Calculated properties

Crystal; System; Method; Remark; Result
a free-standing (210) film of 7 cation layers cut from antipolar orthorhombic (Pbca) ZrO2; indexed on a 10.1 × 5.3 × 5.1 Å cell, bare; r2SCAN+rVV10; not checked against measurements; mean cation Bader charge in cation layer 7 (counted from the face with the higher vacuum level) 2.59 e
a free-standing (110) film of 8 cation layers cut from monoclinic (P21/c) Hf0.5Zr0.5O2; Hf and Zr in alternate planes, at -3% biaxial strain, bare; r2SCAN+rVV10; not checked against measurements; "mean cation Bader charge in cation layer 7 (counted from the face with the higher vacuum level) 2.63 e; mean cation Bader charge in cation layer 8 (counted from the face with the higher vacuum level) 2.57 e"
freestanding (011)-oriented HfO2 thin film 8 cation layers thick, cut from the ferroelectric orthorhombic Pca2_1 phase; 37 Å² surface cell with 1 × (3 O removed, 2 N substituted in) on each side, polar along [001]; r2SCAN+rVV10; not checked against measurements; "mean cation Bader charge in cation layer 7 (counted from the polarization's positive face) 2.56 e; mean cation Bader charge in cation layer 8 (counted from the polarization's positive face) 2.51 e"